DFT results

BLYP run on ZrTiN₂ [P4/mmm], (110) surface, 6.6 Å thick film finished: E_vac − EF = 2.02 eV
DFT (PBE) run on Ca2Sn [Pnma], (001) surface, 14.4 Å film finished: E_vac − EF = 3.20 eV
DFT (PBEsol) run on NiCu2 [Immm], (100) surface, 3.7 Å film finished: E_vac − EF = 4.60 eV
DFT (PBE) run on NbP [I41md], (110) surface, 4.7 Å film finished: E_vac − EF = 4.60 eV